r2SCAN+rVV10 gives Bi3Te2Cl5 (P3, #143) a mean atomic volume of 33.6 Å3/atom.
r2SCAN gives Sr2CoScPO3 (P4/nmm, #129) (remark: the magnetic order is undecided) a maximum magnetic moment on an individual atom of 0.67 μB, a saturation magnetic polarisation Js of 0.06 T, an absolute spin polarisation at the Fermi level of 35 % and an energetic preference for ferromagnetism over the lowest-lying alternative ordering of 0.0 meV per magnetic atom.